the reaction RuO2* → RuO* + O* on Ru(0001) precovered with 3.9 C per nm², 1.02 nm² cell by optB88-vdW//rev-vdW-DF2 (remark: the same calculation in rev-vdW-DF2 missed its lab check on clean surfaces' barriers; the search may have missed a lower arrangement of the layer; any barrier to entering the layer is left out) → saddle-point energy with respect to the gaseous reactant -4.21 eV
decomposition of adsorbed Mo(C6H6)2 to adsorbed Mo(C6H6) and adsorbed C6H6 on Mo(110) with 4.6 preadsorbed H atoms per nm², lateral cell area: 1.75 nm² by r2SCAN+rVV10//rev-vdW-DF2 (remark: the same calculation in rev-vdW-DF2 missed its lab check on clean surfaces' barriers; a lower path, on which other bonds change too, may exist; the path may rise further; any barrier to entering the layer is left out; only an estimate, as no saddle converged) → saddle-point energy with respect to the gaseous reactant -1.08 eV